O vacancy with 2 added F atoms near the amorphous SiO2/amorphous InGaZnO4 interface (in the amorphous SiO2, 5.6 Å away from interface 1) was studied in HISS (remark: one site in one model; the defect moves or rebonds away from this site; not checked against measurements), where its energy released on binding 2 free F atoms at constant charge +2 equals 4.54 eV and its E_bind(2 F) referenced to free atoms, positive for binding, at E_F = E_V of a-InGaZnO4 equals 4.54 eV.
Within DFT-HSE06, O vacancy with 2 added F atoms near the amorphous Al2O3/amorphous InGaZnO4 interface (in the amorphous Al2O3, 0.4 Å away from interface 2) (remark: one site in one model; includes a wider rearrangement of the stack; an unsure charge correction; a lower structure may be missing; not checked against measurements) is found to have an E_bind(2 F) referenced to free atoms, positive for binding, at E_F = E_V of a-InGaZnO4 of 3.98 eV, an E_b relative to 2 free F atoms (positive if bound), E_F at midgap of a-InGaZnO4 of 6.60 eV and a total detachment energy of 2 F to free atoms, Fermi level at the conduction band edge of amorphous InGaZnO4 of 9.22 eV.